DFT results

the splitting of a free C2F5Cl molecule into neutral CF2ClCF2 and F fragments (parent molecule: chloropentafluoroethane) was studied in CCSD(T)//ωB97X-D3(BJ) (remark: not checked against measurements), where its bond dissociation energy at 0 K equals 5.32 eV.
the gas-phase dissociation NEtMe2 → CH3N(CH2)CH2CH3 + H (parent molecule: ethyldimethylamine) was studied in r2SCAN-D4//ωB97X-D3(BJ) (remark: not checked against measurements), where its bond dissociation energy at 0 K equals 3.69 eV.
Within PBE0-D3(BJ)//ωB97X-D3(BJ), the gas-phase dissociation InMeEt → InEt + CH3 (remark: not checked against measurements) is found to have a bond dissociation energy at 0 K of 1.17 eV.
Within r2SCAN-D4//ωB97X-D3(BJ), the splitting of a free GaHF2 molecule into neutral GaF2 and H fragments (remark: not checked against measurements) is found to have a bond dissociation energy at 0 K of 3.27 eV.
Within B2GP-PLYP-D3(BJ)//ωB97X-D3(BJ), the gas-phase dissociation Hf(MeCp)2(OMe) → Hf(MeCp)2 + OCH3 (remark: not checked against measurements; a ground state's spin is unsure) is found to have a bond dissociation energy at 0 K of 5.20 eV.
the gas-phase dissociation ZnMe2(OMe2) → ZnMe2 + Me2O was studied in r2SCAN-D4//ωB97X-D3(BJ) (remark: not checked against measurements), where its bond dissociation energy at 0 K equals 0.25 eV.
the splitting of a free MoO2ClI molecule into neutral MoOClI and O fragments was studied in r2SCAN-D4//ωB97X-D3(BJ) (remark: not checked against measurements), where its bond dissociation energy at 0 K equals 6.36 eV.
Within ωB97M-V//ωB97X-D3(BJ), the splitting of a free RuF2(CO) molecule into neutral RuF(CO) and F fragments (remark: not checked against measurements) is found to have a bond dissociation energy at 0 K of 4.29 eV.
Within r2SCAN-D4//ωB97X-D3(BJ), the gas-phase dissociation GeH3(NMe2) → GeH2(NMe2) + H (remark: not checked against measurements) is found to have a bond dissociation energy at 0 K of 3.18 eV.
Within B2GP-PLYP-D3(BJ)//ωB97X-D3(BJ), the gas-phase dissociation GaCp → Ga + Cp (remark: not checked against measurements) is found to have a bond dissociation energy at 0 K of 3.74 eV.
Within ωB97M-V//ωB97X-D3(BJ), the splitting of a free FeCl2(CO)4 molecule into neutral FeCl(CO)4 and Cl fragments (remark: not checked against measurements; far from the other functionals; the double hybrid and the other functionals disagree) is found to have a bond dissociation energy at 0 K of 2.76 eV.
Within PBE0-D3(BJ)//ωB97X-D3(BJ), the splitting of a free ScCl2Br molecule into neutral ScClBr and Cl fragments (remark: not checked against measurements) is found to have a bond dissociation energy at 0 K of 5.16 eV.
Within PBE0-D3(BJ)//ωB97X-D3(BJ), gas-phase RuI2(CO)2 fragmentation yielding RuI2(CO) and CO (remark: not checked against measurements) is found to have a bond dissociation energy at 0 K of 1.88 eV.
the splitting of a free MoCl(OH) molecule into neutral Mo(OH) and Cl fragments was studied in CCSD(T)//ωB97X-D3(BJ) (remark: not checked against measurements), where its bond dissociation energy at 0 K equals 4.23 eV.
Within B2GP-PLYP-D3(BJ)//ωB97X-D3(BJ), the splitting of a free BaF2 molecule into neutral BaF and F fragments (remark: not checked against measurements) is found to have a bond dissociation energy at 0 K of 5.95 eV.
Within r2SCAN-D4//ωB97X-D3(BJ), the splitting of a free LaCl3(OH2) molecule into neutral LaCl2(OH2) and Cl fragments (remark: not checked against measurements) is found to have a bond dissociation energy at 0 K of 5.45 eV.
the gas-phase dissociation HfCpH2 → HfH2 + Cp was studied in PBE0-D3(BJ)//ωB97X-D3(BJ) (remark: not checked against measurements), where its bond dissociation energy at 0 K equals 4.76 eV.
the gas-phase dissociation AlMe3(thf) → AlMe3 + THF (thf: tetrahydrofuran) was studied in B2GP-PLYP-D3(BJ)//ωB97X-D3(BJ) (remark: not checked against measurements), where its bond dissociation energy at 0 K equals 0.99 eV.
Within PBE0-D3(BJ)//ωB97X-D3(BJ), the gas-phase dissociation InMe2Ph → InMe2 + Ph (remark: not checked against measurements) is found to have a bond dissociation energy at 0 K of 3.05 eV.
Within ωB97M-V//ωB97X-D3(BJ), the gas-phase dissociation SiMe2(SH) → SiMe(SH) + CH3 (remark: not checked against measurements) is found to have a bond dissociation energy at 0 K of 2.11 eV.
the gas-phase dissociation FeCp(NH2) → Fe(NH2) + Cp was studied in PBE0-D3(BJ)//ωB97X-D3(BJ) (remark: not checked against measurements; a ground state's spin is unsure), where its bond dissociation energy at 0 K equals 3.63 eV.
the splitting of a free SeOBr2 molecule into neutral SeBr2 and O fragments was studied in r2SCAN-D4//ωB97X-D3(BJ) (remark: not checked against measurements), where its bond dissociation energy at 0 K equals 3.86 eV.
Within CCSD(T)//ωB97X-D3(BJ), the gas-phase dissociation BH(NEt2) → BH + NEt2 (remark: not checked against measurements) is found to have a bond dissociation energy at 0 K of 4.50 eV.
gas-phase ZrF2(OH) fragmentation yielding ZrF2 and OH was studied in ωB97M-V//ωB97X-D3(BJ) (remark: not checked against measurements; a ground state's spin is unsure), where its bond dissociation energy at 0 K equals 5.76 eV.